We ran HSE06 on MgPt2Si (I4/mmm) and found that its lowest ω_opt(Γ) (< 0 if imaginary) is -62.62 cm-1.
We ran r²SCAN+rVV10 on VFe4AlSi2 (R-3m) (-2.25% biaxial strain in the (10-10) plane, other dimensions held) and found that its calculated direct gap Eg,dir is 0.703 eV.
When Hf4AuSnN2 (P-6m2) is calculated with HSE06, the calculated E_gap is 0.0 eV.
When La3Tl3S3TeSe2 (Cm) (+3.6% shear strain between [100] and [010]) is calculated with r2SCAN, the static εr is 21.